| formula | space group | system | functional | result |
|---|---|---|---|---|
| hexagonal HfTi<sub>5</sub> | P-62m, no. 189 | - | r2SCAN meta-GGA | real part of the dielectric function at 633 nm -0.10; ε<sub>2</sub> at 633 nm 31 |
| Sr3GaN3 | Pnma | - | r2SCAN shifted to the HSE06 gap | refractive index at 589 nm for light polarized along a 2.64; refractive index n<sub>b</sub> at 589 nm 2.92; n<sub>c</sub>(589 nm) 2.69 |
| monoclinic HgZn<sub>2</sub>Te<sub>3</sub> | Cc, no. 9 | - | r2SCAN+rVV10 | C44 17.8 GPa; C55 17.6 GPa; C66 23.3 GPa; C15 7.5 GPa; C25 -7.3 GPa; C35 0.3 GPa |
| tetragonal MgCdGe<sub>2</sub>P<sub>4</sub> | I-4, no. 82 | - | r2SCAN + spin-orbit coupling | valence-band spin-splitting energy 0.00 meV; conduction-band spin splitting 8 meV |
| monoclinic AuInS<sub>2</sub> | P2<sub>1</sub>, no. 4 | - | r2SCAN+rVV10 | number of electrons in occupied 5d states per Au atom 9.6; normalized first moment of the occupied Au 5d projected density of states about the VBM -3.12 eV; number of electrons in occupied 5s states per In atom 0.9; normalized first moment of the occupied In 5s projected density of states about the VBM -6.59 eV; number of electrons in occupied 5p states per In atom 1.5; number of electrons in occupied 3p states per S atom 4.6 |
| tetragonal Rb<sub>2</sub>NaHfOF<sub>5</sub> | I4mm, no. 107 | - | r2SCAN meta-GGA | formation energy per atom -3.38 eV/atom |
| monoclinic Pd<sub>2</sub>PtTe<sub>4</sub> | C2/m, no. 12 | - | r2SCAN meta-GGA | Pd 4d PDOS at E<sub>F</sub> (states/eV/Pd atom) 0.33; Pt 5d PDOS at E<sub>F</sub> (states/eV/Pt atom) 0.30; Te 5s PDOS at E<sub>F</sub> (states/eV/Te atom) 0.037; Te 5p PDOS at E<sub>F</sub> (states/eV/Te atom) 0.49 |
| NaBaSbSe3 | P21/c | - | HSE06 hybrid DFT | theoretical minimum vertical gap between the valence and conduction bands 2.21 eV; theoretical electronic band gap E<sub>g</sub> with SOC included 2.17 eV; theoretical lowest direct energy gap with spin–orbit effects 2.17 eV |
| trigonal Ba<sub>3</sub>Fe<sub>2</sub>GaO<sub>9</sub> | P-3m1, no. 164 | - | r2SCAN+U | density of states at the Fermi level 0.32 per eV per atom |
| tetragonal FrLiCdTe<sub>2</sub> | I-4m2, no. 119 | - | r2SCAN+rVV10 | basal-plane hole effective mass 1.2 m0; hole mass parallel to the c-axis 1.8 m0 |
| monoclinic Ca<sub>5</sub>Ge<sub>4</sub> | C2/m, no. 12 | - | r2SCAN meta-GGA | shear modulus 33.1 GPa; elastic modulus 79.9 GPa; Poisson ratio 0.21; mass density 3.53 g/cm³; bulk modulus B 44.4 GPa; universal anisotropy index A^U 0.76 |
| monoclinic KNaTiO<sub>3</sub> | C2/c, no. 15 | - | r2SCAN meta-GGA | conduction-band effective mass 5.60 m0 |
| trigonal CsLiThF<sub>6</sub> | P312, no. 149 | - | r2SCAN shifted to the HSE06 gap | energy at which direct absorption first reaches 1 per micrometre 8.84 eV; theoretical energy difference ΔE (absorption onset minus band gap) 0.59 eV; energy at which direct absorption first reaches 10 per micrometre 9.49 eV; direct optical absorption coefficient α at λ = 589 nm 0.00 per μm; ideal solar conversion efficiency of a 0.5 micron thick PV cell without phonon-assisted absorption 0.0 % |
| Cs3ThI7 | Cm | - | r2SCAN+rVV10 | mean Bader basin volume V<sub>Bader</sub> of Cs 40.6 Å3; mean Bader basin volume V<sub>Bader</sub> of Th 23.2 Å3; mean Bader basin volume V<sub>Bader</sub> of I 53.9 Å3 |
| triclinic C<sub>15</sub>H<sub>18</sub>N<sub>2</sub>O<sub>3</sub> | P-1, no. 2 | - | r2SCAN+rVV10 | number of electrons in occupied 2p states per C atom 2.7; normalized first moment of the occupied C 2p projected density of states about the VBM -5.37 eV; number of electrons in occupied 1s states per H atom 0.6; normalized first moment of the occupied H 1s projected density of states about the VBM -5.57 eV; number of electrons in occupied 2p states per O atom 4.4; normalized first moment of the occupied O 2p projected density of states about the VBM -4.27 eV |
| orthorhombic ZnPdP<sub>2</sub>O<sub>7</sub> | Imma, no. 74 | - | r2SCAN meta-GGA | theoretical minimum vertical gap between the valence and conduction bands 0.54 eV |
| orthorhombic YPd<sub>2</sub>Bi | Pmmn, no. 59 | - | r2SCAN meta-GGA | density of states at the Fermi level 0.18 per eV per atom |
| K2Dy2NpSe6 | C2/m | 237Np Mössbauer spectrum | r2SCAN+rVV10 | Np isomer shift relative to NpAl<sub>2</sub> -1 mm/s |
| tetragonal La<sub>2</sub>CoCuC | P4/mmm, no. 123 | - | r2SCAN meta-GGA | volume 20.5 A^3/atom |
| tetragonal MgRu<sub>2</sub>Zn | P4mm, no. 99 | - | r2SCAN meta-GGA | mean Bader basin volume V<sub>Bader</sub> of Mg 5.5 Å3; mean Bader basin volume V<sub>Bader</sub> of Ru 18.1 Å3; mean Bader basin volume V<sub>Bader</sub> of Zn 16.2 Å3 |
| monoclinic La<sub>2</sub>PdZn<sub>2</sub> | C2/m, no. 12 | - | r2SCAN meta-GGA | density of states at the Fermi level 0.68 per eV per atom |
| tetragonal VMn<sub>3</sub>Co<sub>4</sub> | I4/mmm, no. 139 | - | r2SCAN meta-GGA | real part of the dielectric function at 633 nm 2.7; ε<sub>2</sub> at 633 nm 33 |
| hexagonal Y<sub>3</sub>Mg<sub>3</sub>Ir<sub>2</sub>Cu | P-62m, no. 189 | - | r2SCAN meta-GGA | real part of the dielectric function at 633 nm -6.2; ε<sub>2</sub> at 633 nm 18 |
| orthorhombic LaRh<sub>2</sub>Cu<sub>2</sub>B | Cmm2, no. 35 | - | r2SCAN meta-GGA | density of states at the Fermi level 0.41 per eV per atom |